Calculated properties

crystal  system  functional  remark  result
substitutional N on an O site near the amorphous HfO₂/amorphous InGaZn₄O₇ interface  0.2 Å into the amorphous InGaZn4O7 from interface 2, at a site bonded to 2 Hf + 1 Zn  hybrid DFT (HSE06)  one site in one model; this method missed its lab check  isotropic N-14 hyperfine coupling of the atom with the most spin (charge state +2) 29.3 MHz
N on O's site with added H near the interface of amorphous Al2O3 on amorphous InGa3Zn2O8  0.2 Å into the amorphous InGa3Zn2O8 from interface 1  hybrid DFT (HSE06)  one site in one model; the passivant doesn't stay bonded at the defect; its depth differs with its charge; this method missed its lab check  isotropic N-14 hyperfine coupling of the atom with the most spin (charge state +1) 28.5 MHz